Within DD-RSH-CAM, a neutral S-on-Se antisite (site 2 of 4) in Mg3Cd3S2Se4 (Cm) (36-atom cell) is found to have a calculated widest gap near the Fermi level of 3.421 eV and a calculated gap between filled and empty levels of 3.421 eV. Within HSE06, LiMoS2 (P-1) is found to have a calculated widest gap near the Fermi level of 1.634 eV and a calculated gap between filled and empty levels of 1.634 eV. Within PBEsol0, FrK2F3 (P-3m1) is found to have a calculated widest gap near the Fermi level of 7.840 eV and a calculated gap between filled and empty levels of 7.840 eV. delafossite CuInO2 was studied in revPBE0, where its calculated widest gap near the Fermi level equals 2.461 eV and its calculated gap between filled and empty levels equals 2.461 eV. Neutral O(i) in In4GaAlN6 (P3) (simulation box of 36 atoms) was studied in HSE06, where its calculated widest gap near the Fermi level equals 1.642 eV and its calculated gap between filled and empty levels equals 1.642 eV. Neutral V(S) (next to 1 Hf and 2 Zr) in HfZr3S4Se4 (P3m1) (simulation box of 36 atoms) was studied in r2SCAN+D3(BJ), where its calculated widest gap near the Fermi level equals 1.214 eV and its calculated gap between filled and empty levels equals 0.000 eV. KAuHgS2 (P-1) was studied in TASK, where its calculated widest gap near the Fermi level equals 2.227 eV and its calculated gap between filled and empty levels equals 2.227 eV. W substituting for Ag in delafossite AgInO2 (R-3m) (1 in 7) was studied in HSE06, where its calculated widest gap near the Fermi level equals 0.579 eV, its calculated gap between filled and empty levels equals 0.231 eV, its net spin moment of the cell equals 1 μB and its largest spin moment on one atom equals 0.756 μB. Measurements on undoped AgInO2 (α, delafossite, R-3m) find a band gap of 1.92 eV.